Simulation summary

Q: What does r2SCANh give for cupric oxide (Cccm)?
A: The net moment is 0.0 μB/atom.

Task: estimate the r2SCAN+rVV10 result for ordered Ta0.5Nb0.5GeAs3 (C2/m).
Answer: net moment 0.0 μB/atom

Task: estimate the r2SCAN+U result for BaTi2O4 (Cm) (remark: the magnetic order is undecided).
Answer: net moment 0.0 μB/atom

Q: What does HSE06 give for Mg2VO3 (Fddd)?
A: The net moment is 0.0 μB/atom.

Q: What does r2SCAN+U+rVV10 give for Ca2Cu5O7 (P2/m)?
A: The net moment is 0.0 μB/atom.

Task: estimate the r²SCAN result for NbMoC (Fdd2).
Answer: net moment 0.0 μB/atom

Task: estimate the r²SCAN result for BaGdO (P4/mmm).
Answer: net moment 0.0 μB/atom

Q: What does r²SCAN give for HfZnSi2 (C2/m)?
A: The net moment is 0.0 μB/atom.

Task: estimate the r²SCAN result for Fe11Si5 (Pm-3m) (remark: the magnetic order is undecided).
Answer: net moment 1.0 μB/atom

Q: What does r²SCAN give for Mo3B (Cmcm)?
A: The net moment is 0.0 μB/atom.

Task: estimate the r2SCAN+U result for MnFeV2O6 (P1).
Answer: net moment 0.0 μB/atom

Task: estimate the r2SCAN+rVV10 result for WSb2Se5 (R3m) (remark: the magnetic order is undecided).
Answer: net moment 0.0 μB/atom

Q: What does r2SCAN+U give for vanadium(III) oxyfluoride (P1)?
A: The net moment is 0.0 μB/atom.

Q: What does r2SCAN+rVV10 give for ordered NiTe0.5S0.5 (C2/m)?
A: The net moment is 0.0 μB/atom.

Task: estimate the r2SCAN+rVV10 result for PdCrSe3 (P-3).
Answer: net moment 0.0 μB/atom

Q: What does PBEsol give for CoPd9Tl2As2 (Cmm2) (remark: the magnetic order is undecided)?
A: The net moment is 0.0 μB/atom.

Task: estimate the r2SCAN+U+rVV10 result for CsMn4NCl6 (Pm).
Answer: net moment 0.0 μB/atom

Q: What does r2SCAN+rVV10 give for Y2Sc2ZrP3 (Cmcm)?
A: The net moment is 0.0 μB/atom.

Q: What does r²SCAN give for FeAlGe2 (R-3m) (remark: the magnetic order is undecided)?
A: The net moment is 0.6 μB/atom.

Q: What does r²SCAN give for Co2Sn13 (P-1)?
A: The net moment is 0.0 μB/atom.

Task: estimate the r²SCAN result for Ca5GeP2 (Cmce).
Answer: net moment 0.0 μB/atom

Task: estimate the r²SCAN result for ordered Rb0.5Li0.5NO3 (Pc).
Answer: net moment 0.0 μB/atom

Q: What does r²SCAN give for W2MoN5 (C2221)?
A: The net moment is 0.0 μB/atom.

Q: What does r2SCAN+rVV10 give for In2HfGeTe6 (C2)?
A: The net moment is 0.0 μB/atom.

Task: estimate the r2SCAN+rVV10 result for Ga3CrTe6 (C2/m) (remark: the magnetic order is undecided).
Answer: net moment 0.3 μB/atom

Q: What does r²SCAN give for MoNi4P (Cmcm)?
A: The net moment is 0.0 μB/atom.

Task: estimate the r2SCAN+rVV10 result for BaMgSe2 (Pnma).
Answer: net moment 0.0 μB/atom

Q: What does r2SCAN+U give for low-temperature tetragonal La2NiO4?
A: The net moment is 0.0 μB/atom.

Q: What does r²SCAN give for YCoSi2 (Cmcm)?
A: The net moment is 0.0 μB/atom.

Task: estimate the r²SCAN result for CuSc3O6 (P2/c).
Answer: net moment 0.0 μB/atom

Q: What does r²SCAN give for As16O41 (P1)?
A: The net moment is 0.0 μB/atom.

Task: estimate the r2SCAN+rVV10 result for SnW2Se6 (Pc).
Answer: net moment 0.0 μB/atom